## La4As3 (space group I-43d, No. 220)
the RPA on the bulk modulus (on r2SCAN's orbitals) results
bulk modulus in the random-phase approximation: 70.4 GPa

## MnCoAl5 (space group P4/mmm, No. 123)
r2SCAN results
remark: the magnetic order is undecided
largest site-resolved magnetic moment: 3.48 μB
μ0M: 0.39 T
absolute spin polarisation at the Fermi level: 7 %
min(E_non-FM) − EFM: 1 meV per magnetic atom

## LiBaSb (space group P63/mmc, No. 194)
diffusion Monte Carlo on cohesion (with LDA's fixed nodes) results
DMC atomization energy per atom: 3.20 eV atom⁻¹

## Th2NiZnGe2 (space group Pmm2), (111) surface
r2SCAN results
surface energy γ: 1.29 J/m²

## Y2SeS2(101) slab (space group Pnma, No. 62)
r2SCAN+rVV10 results
surface energy γ: 0.82 J/m²

## SrZr(BO3)2 (space group R-3, No. 148)
r2SCAN results
mass density: 4.02 g/cm^3
energy above the lowest-energy combination of other phases: -3 meV/atom
cohesive energy: 6.86 eV atom⁻¹

## orthorhombic Fe3B (space group Pnma)
r2SCAN results
ΔEf: -0.16 eV atom⁻¹

## NaMn2O4 (space group Pnma)
r2SCAN+U results
total magnetic moment per atom: 1.00 μB/atom

## half-Heusler MnCoSb (space group F-43m, No. 216)
r2SCAN results
bulk elastic modulus: 103 GPa

## SmPt2Si2(201) slab (space group P4/nmm, No. 129)
r2SCAN results
surface energy γ: 1.45 J/m²

## FeCoB2 (space group Pmn21, No. 31)
r2SCAN results
shear modulus G: 146 GPa
Young's modulus: 370 GPa

## NH4MgPO4·H2O (space group Pc, No. 7), treated as non-magnetic
r2SCAN+U+rVV10 results
mass density: 2.24 g/cm^3
experiment: NH4MgPO4(H2O) (dittmarite, Pmn21): density = 2.19 g/cm³ (calculated X-ray density)